r²SCAN gives Zn/Si co-substituted wurtzite AlN with cation-site fractions of 25% Zn and 25% Si (fully relaxed, single Al24Zn12Si12N48 SQS) a static permittivity perpendicular to c (at fixed strain) of 8.96 and a static permittivity along c (at fixed strain) of 9.92.

optB88-vdW//r2SCAN+rVV10 gives the reaction Mo(CO)6 → Mo(CO)5* + CO* at a full inhibitor layer of (dimethylamino)trimethylsilane (bound by SiMe3(NMe2) → SiC5H14N* + ½ H2; 2.0 per nm²), less one molecule per cell, on clean Mo(110) surface (slab cell with a surface area of 1.54 nm²) (remark: not checked against measurements; from a constrained structure, not a true saddle) a transition-state energy (relative to the separated reactants) of -5.19 eV and a shift of the transition-state energy by the inhibitor (inhibited less uninhibited surface, each at its best site) of -0.87 eV.

HSE06 ΔSCF on r2SCAN+rVV10 geometries predicts that a C atom (bonded to 2 H, C and Al; C-C 1.54 Å, C-Al 2.00 Å) of intact adsorbed AlEt3 on pristine (0001) facet of α-phase Al2O3 (at a coverage of 0.73/nm²) (remark: not checked against measurements; at best metastable, as a reacted form is lower) has a core-level C 1s binding-energy shift (relative to C bonded to 2 H, C and Al in gaseous AlEt3) of -1.15 eV.

HISS gives a Ga vacancy with added 2 H near the interface of amorphous SiO2 on amorphous InGaZnO4 (model 2) (2.4 Å into the amorphous InGaZnO4 from interface 1) (remark: one site in one model; includes a wider rearrangement of the stack; the defect moves or rebonds away from this site; not checked against measurements) a passivation reaction energy (negative if exothermic) exchanging atoms with H2 molecules (Fermi level at mid-gap of amorphous InGaZnO4) of -3.66 eV.

DLPNO-CCSD(T)/CBS//B3LYP-D4 plus ωB97M-V/SMD solvation predicts that aqueous-phase Si–N bond breaking by H3PO4 in silicon nitride modeled by the Si(NH2)2F-NHSiH3 cluster (no further explicit waters, etchant at 1 mol/L, associative path) (remark: this method missed its lab check; the change with temperature is unreliable; probably overstates the barrier, as another protonated group would leave first; ωB97M-V's Si-N barriers are far below those from measured etch rates) has a log10 of the Eyring rate per bond in s⁻¹ (80 °C, 1 mol/L of etchant) of 4.6 and a log10 of the Eyring rate per bond in s⁻¹ (160 °C, 1 mol/L of etchant) of 6.3.

HSE06 ΔSCF predicts that a Si atom (bonded to 4 O at 1.61 to 1.62 Å; 5.6 Å into the amorphous SiO2 from the interface) in a stack of N-incorporated SiO2 on 4H-SiC(11-20) (remark: atoms' shifts narrowly missed their lab check; one small model of the interface; the frozen core made Si's shifts 12% too large in test molecules; includes this model's interface dipole) has a core-level Si 2p binding-energy shift (relative to the mean line inside the 4H-SiC) of 2.70 eV.

PBE0-D3(BJ) gives the gas-phase reaction NbF4I → NbF4 + I a Nb-I distance to the leaving ligand in the reactant of 2.620 Å, a total Wiberg-Mayer bond order to the leaving ligand of 1.16, a relaxed force constant of the bond that breaks of 166 N/m, a Bader charge on the leaving ligand in the reactant of -0.35 e and an electronic dissociation energy to unrelaxed fragments of 324 kJ/mol.

GGA-PBEsol gives wurtzite AlN with Zn on 16.7% of the cation sites and Zr on 16.7% of the cation sites ((0001) film at -2% biaxial strain, one quasi-random Al32Zn8Zr8N48 cell) (remark: not checked against measurements) a longitudinal sound speed along c at open circuit of 8.52 km/s.

r2SCAN + Boltzmann transport with a constant relaxation time predicts that PdTeI (space group P42/mmc, No. 131) (r2SCAN-relaxed structure) (remark: this method missed its lab check on Hall coefficients for a constant mean free path; without dispersion, so weakly bound layers or chains may lie too far apart; so anisotropic that a polycrystal's value can lie far from the mean) has an ordinary weak-field Hall coefficient at 295 K (negative if electron-like) (field along a) of -1.19 ×10⁻¹⁰ m³/C, an ordinary weak-field Hall coefficient at 295 K (negative if electron-like) (field along c) of -116 ×10⁻¹⁰ m³/C and an ordinary weak-field Hall coefficient at 295 K (negative if electron-like) (averaged over directions) of -39.4 ×10⁻¹⁰ m³/C.

ωB97M-V/SMD//B3LYP-D4 gives the first intermediate in the aqueous oxidation of the Ge-Si bond of GeH(GeH3)2-SiH3 (a cluster model of SiGe) by HO2⁻ (3 further explicit waters, etchant at 1 mol/L, multistep oxidation; at this point: with the bond whole) a Ge-Si Wiberg bond order (bond to the leaving group) of 0.89, an intrinsic atomic orbital charge on the central Ge of -0.07 e and an intrinsic atomic orbital charge on the leaving Si of 0.59 e.

scalar-relativistic r2SCAN predicts that an isolated pair of neutral H and Ni atoms (lowest electronic state found) has a highest occupied orbital energy (1.2 Å apart) of -5.04 eV.

r2SCAN+rVV10 predicts that t-phase HfO2 (P42/nmc) with 12.5% Pr (cation-site basis) and 3.12% compensating O vacancies (O-site basis) (fully relaxed, single Hf28Pr4O62 SQS) (remark: the tetragonal cell is distorted, and is tetragonal only on average; the cell is held, and may deform if free) has a mean Born effective charge of Pr of 4.17 e, a mean Born effective charge of Hf of 5.22 e and a mean Born effective charge of O of -2.63 e.

HSE06+rVV10 on r2SCAN+rVV10 geometries gives In adatom on free-standing 1H-MoSe2 monolayer with a MoSe_3 vacancy cut from the upper face, one Mo removed with three of its Se neighbours (remark: the same calculation in r2SCAN+rVV10 missed its lab check) a binding energy (at its deepest site, against the free atom, positive if bound) of 3.03 eV, an energy relative to the free atom (at the transition state for passing through) of -2.49 eV, an energy relative to an adatom on the pristine sheet (at its deepest site) of -1.71 eV and an energy relative to an adatom on the pristine sheet (at the transition state for passing through) of -1.17 eV.

LC-ωPBE-D3(BJ)/SMD//B3LYP-D4 gives the aqueous oxidation of the Ge-Si bond of Ge(OSiH3)3-SiH3 (a cluster model of SiGe under its native oxide) by peracetic acid (3 further explicit waters, etchant at 1 mol/L, multistep oxidation) (remark: this method missed its lab check; no saddle was found, so a constrained structure stands in for it) a Gibbs energy of the first transition state relative to the separated reactants (Si-O forms, 25 °C) of 32.8 kJ/mol.

rev-vdW-DF2 predicts that the reaction CCCC* → 2 C2* on Ni-terminated δ-Ni2Si(100) (axes b < a < c) (remark: not checked against measurements) has a reaction energy (each species adsorbed separately) of -0.23 eV.

r2SCAN-D4//ωB97X-D3(BJ) predicts that the gas-phase dissociative electron attachment e⁻ + Mo(OH)3 → Mo(OH)2 + OH⁻ (remark: not checked against measurements) has a thermochemical threshold energy at 0 K of 2.79 eV.

LC-ωPBE-D3(BJ)/SMD//B3LYP-D4 predicts that the aqueous oxidation of the Si-Ge bond of SiH2F-GeH3 (a cluster model of SiGe) by HO2⁻ (3 further explicit waters, etchant at 1 mol/L, multistep oxidation) (remark: this method missed its lab check; another path, with a much lower barrier, may be taken instead; ωB97M-V's barriers for Ge and SiGe are far above those from measured etch rates) has a Gibbs energy barrier at 25 °C (largest rise from the reactants or any minimum reached first) of 55.1 kJ/mol and a log10 of the Eyring rate per bond in s⁻¹ (25 °C, 1 mol/L of etchant) of 3.1.

rev-vdW-DF2//r2SCAN+rVV10 predicts that the reaction Ru(tmm)(CO)3 → Ru(tmm)(CO)2* + CO* (Ru(tmm)(CO)3 = tricarbonyl(trimethylenemethane)ruthenium) at a full inhibitor layer of pyridine (bound by pyridine → C5H4N* + H*; 3.8 per nm²) on clean C54-TiSi2(001) surface (slab cell with a surface area of 1.57 nm²) (remark: not checked against measurements; from a constrained structure, not a true saddle; the slab has a lower form; the top may be a constrained point on the way into the layer) has a transition-state energy (relative to the separated reactants) of 1.92 eV and a shift of the transition-state energy by the inhibitor (inhibited less uninhibited surface, each at its best site) of 4.18 eV.

RPBE//rev-vdW-DF2 gives an adlayer of acac on Si-terminated PtSi(011) (axes b < a < c) (1.58 nm² cell, acac: acetylacetonate) (remark: not checked against measurements; the program warned about an electronic state) a mean formation energy per adsorbate (2.5 per nm², against CH4(g), H2O(g) and H2(g)) of 5.41 eV.

r2SCAN on HSE06 geometries gives La on Hf's site next to a vacancy of O in monoclinic HfO2 (space group P21/c) (charge 0, spin 1/2, on the O site with 3 Hf at a mean 2.08 Å, about C1 symmetry, nucleus: O with 3 Hf at 2.08 to 2.13 Å and 1 La at 3.13 Å, 2.13 Å from the atom with the most spin) (remark: in a test radical the isotropic part was over 25% off the all-electron value) an isotropic ¹⁷O hyperfine coupling a of -9.33 MHz and an axial ¹⁷O hyperfine coupling b (A∥ = a + 2b) of -2.36 MHz.

r2SCAN+rVV10 predicts that a wurtzite Al0.67Sc0.33N(0001) thin-film capacitor with its top and bottom Al(111) electrodes shorted together (8 cation planes thick, ordered alloy with zigzag chains of the rarer cation, fcc Al strained to fit the film, abrupt single-domain model, with 1 N added for each outermost cation at its top interface, polarized away from the top interface, at the interface that the polarization points away from) (remark: not checked against measurements; an electrode reconstructed) has an areal density of contacts from the film's N to the electrode's Al of 50.6 per nm², a shortest length of contacts from the film's N to the electrode's Al of 1.86 Å, a mean length of contacts from the film's N to the electrode's Al of 1.92 Å, an areal density of contacts from the film's Sc to the electrode's Al of 10.9 per nm², a shortest length of contacts from the film's Sc to the electrode's Al of 2.91 Å and a mean length of contacts from the film's Sc to the electrode's Al of 2.92 Å.

ωB97X-D3(BJ) gives the gas-phase reaction Ru(cyclo[CHCHCHCHN])(EtCp) + Si(OH)(NH2)3 → Ru(OSi(NH2)3)(EtCp) + cyclo[CHCHCHCHNH] (second reactant: a molecular model of a silanol on nitride; surface modeled: silicon nitride) a H-N distance (new bond in the second product) of 1.00 Å and a H-N Mayer bond order (new bond in the second product) of 0.99.

HSE gives H_O in a-GaZnO (Ga:Zn = 1:5) (mean over 6 sites with 1×Ga + 3×Zn around each) (remark: a learned potential made the glass; not checked against measurements) a lowest single-hop barrier (charge +1, from H on metal to a hydroxyl) of 1.33 eV.

transition-state theory on optB88-vdW//r2SCAN+rVV10 gives the reaction HfCp(NMe2)3 → Hf(C5H5)(NMe2)2* + NMe2* (HfCp(NMe2)3 = (cyclopentadienyl)tris(dimethylamido)hafnium) at a full inhibitor layer of benzenethiol (bound by PhSH → C6H5S* + ½ H2; 5.4 per nm²), less one molecule per cell, on clean Cu(111) surface (at a gas pressure of 10 Pa, in a 1.48 nm² simulation cell) (remark: not checked against measurements; a surface atom is drawn up, over an unknown barrier; from a constrained structure, not a true saddle; the final products' energy is unknown; the inhibitors move aside, over an unknown barrier; with estimated vibrations) a log10 of the net rate per site in s⁻¹, ignoring competing reactions (150 °C) of -37.5, a log10 of the net rate per site in s⁻¹, ignoring competing reactions (250 °C) of -31.4 and a log10 of the net rate per site in s⁻¹, ignoring competing reactions (350 °C) of -27.2.